Simulation summary

We ran LAK on r2SCAN geometries on a Ga atom (bonded to 5 O at 1.81 to 2.13 Å) in amorphous Ga-Zn oxide (Ga:Zn = 5:1) (defect-free, quenched sample 4) (remark: such values missed their lab check; a learned potential made the glass) and found that its quadrupole coupling C_Q of ⁷¹Ga is 20.2 MHz.
When a Ga atom (bonded to 5 O at 1.83 to 2.03 Å) in amorphous Ga2O3 (a-Ga2O3) (quenched structure 5, no defects) is calculated with r2SCAN with semicore states (remark: such values missed their lab check; a learned potential made the glass), the quadrupole coupling C_Q of ⁷¹Ga is 15.3 MHz.
When a Ga atom (bonded to 4 O; 3.81 Å from the defect) at interstitial H (charge -1; as a hydroxyl; nearest metals Zn at 2.4 Å, Zn at 2.4 Å, Zn at 2.5 Å, Zn at 2.6 Å and Ga at 2.7 Å) in amorphous ternary oxide containing gallium and zinc in a mole ratio of 1 to 1 is calculated with HSE06 on r2SCAN geometries (remark: such values missed their lab check; a learned potential made the glass; metals trap two of the electrons; includes a lasting rearrangement of the glass), the quadrupole coupling C_Q of ⁷¹Ga is 13.2 MHz.
We ran HSE06 on r2SCAN geometries on a Ga atom (bonded to 4 O; 3.22 Å from the defect) at an O vacancy holding one H (charge +1; as H on metal; the missing O was bonded to 1 In and 2 Ga; nearest metals Ga at 1.6 Å, In at 2.3 Å, Ga at 2.7 Å, Ga at 2.9 Å and Ga at 3.2 Å) in amorphous In-Ga oxide (In:Ga = 1:5) (remark: such values missed their lab check; a learned potential made the glass; includes a lasting rearrangement of the glass; the sign means little, as η is near 1) and found that its quadrupole coupling C_Q of ⁷¹Ga is -18.3 MHz.
We ran LAK on r2SCAN geometries on a Ga atom (bonded to 4 O; 3.95 Å from the defect) at an O vacancy with one H 2.4 Å away (charge -1; as H on metal; the missing O was bonded to 2 Ga and 1 Zn; the metals nearest to the vacant site are Zn at 1.4 Å, Ga at 1.4 Å, Ga at 2.0 Å, Zn at 3.4 Å and Zn at 3.7 Å) in non-crystalline InGaZnO4 formed by cooling at 3 kelvin per picosecond (remark: such values missed their lab check; a learned potential made the glass; it may ionize in a larger cell; metals trap two of the electrons, and in HSE06 such forms are almost never as stable as charge +1) and found that its quadrupole coupling C_Q of ⁷¹Ga is -8.9 MHz.
We ran LAK on r2SCAN geometries on a Ga atom (bonded to 4 O; 3.25 Å from the defect) at an O vacancy with one H 2.7 Å away (charge -1; as H on metal; the missing O was bonded to 2 In and 2 Zn; the metals nearest to the vacant site are In at 1.7 Å, Zn at 1.9 Å, In at 2.0 Å, Zn at 2.7 Å and Ga at 3.6 Å) in amorphous indium gallium zinc oxide with an atomic ratio of In:Ga:Zn = 5:1:6 (remark: such values missed their lab check; a learned potential made the glass; it may ionize in a larger cell; metals trap two of the electrons, and in HSE06 such forms are almost never as stable as charge +1; the sign means little, as η is near 1) and found that its quadrupole coupling C_Q of ⁷¹Ga is 20.7 MHz.
When a Ga atom (bonded to 4 O at 1.79 to 1.89 Å) in amorphous indium gallium zinc oxide with an atomic ratio of In:Ga:Zn = 1:4:1 (quenched structure 6, no defects) is calculated with r2SCAN with semicore states (remark: such values missed their lab check; a learned potential made the glass), the quadrupole coupling C_Q of ⁷¹Ga is -21.8 MHz.
When a Ga atom (bonded to 4 O; 2.48 Å from the defect) at interstitial H (charge -1; as a hydroxyl; nearest metals Ga at 2.5 Å, Ga at 2.6 Å, Ga at 2.6 Å, In at 2.8 Å and In at 2.8 Å) in amorphous indium gallium zinc oxide with an atomic ratio of In:Ga:Zn = 3:2:1 is calculated with r²SCAN (remark: such values missed their lab check; a learned potential made the glass; it may ionize in a larger cell; metals trap two of the electrons, and in HSE06 such forms are almost never as stable as charge +1; includes a lasting rearrangement of the glass; the sign means little, as η is near 1), the quadrupole coupling C_Q of ⁷¹Ga is -7.7 MHz and the field-gradient asymmetry η is 0.94.
We ran r2SCAN with semicore states on a Ga atom (bonded to 4 O at 1.77 to 1.89 Å) in amorphous ternary oxide containing indium and gallium in a mole ratio of 2 to 1 (quenched structure 4, no defects) (remark: such values missed their lab check; a learned potential made the glass) and found that its quadrupole coupling C_Q of ⁷¹Ga is 25.9 MHz.
When a Ga atom (bonded to 4 O; 3.12 Å from the defect) at interstitial H (charge -1; as a hydroxyl; nearest metals Zn at 2.4 Å, Zn at 2.4 Å, Zn at 2.5 Å, Ga at 2.6 Å and Zn at 2.8 Å) in amorphous Ga-Zn oxide (Ga:Zn = 1:5) is calculated with r²SCAN (remark: such values missed their lab check; a learned potential made the glass; metals trap two of the electrons, and in HSE06 such forms are almost never as stable as charge +1), the quadrupole coupling C_Q of ⁷¹Ga is -12.0 MHz and the field-gradient asymmetry η is 0.85.
When a Ga atom (bonded to 4 O; 3.63 Å from the defect) at an O vacancy (charge +2; the missing O was bonded to 2 In, 1 Ga and 1 Zn; nearest metals Ga at 2.1 Å, In at 2.3 Å, Zn at 2.6 Å, In at 3.1 Å and Zn at 3.3 Å) in amorphous indium gallium zinc oxide with an atomic ratio of In:Ga:Zn = 1:2:1 is calculated with r²SCAN (remark: such values missed their lab check; a learned potential made the glass), the quadrupole coupling C_Q of ⁷¹Ga is -16.4 MHz and the field-gradient asymmetry η is 0.87.
We ran LAK on r2SCAN geometries on a Ga atom (bonded to 4 O; 2.49 Å from the defect) at interstitial H (charge -1; as a hydroxyl; nearest metals Zn at 2.5 Å, Ga at 2.5 Å, Zn at 2.6 Å, Zn at 2.7 Å and Zn at 3.0 Å) in amorphous ternary oxide containing gallium and zinc in a mole ratio of 1 to 2 (remark: such values missed their lab check; a learned potential made the glass; metals trap two of the electrons, and in HSE06 such forms are almost never as stable as charge +1; includes a lasting rearrangement of the glass) and found that its quadrupole coupling C_Q of ⁷¹Ga is 21.8 MHz.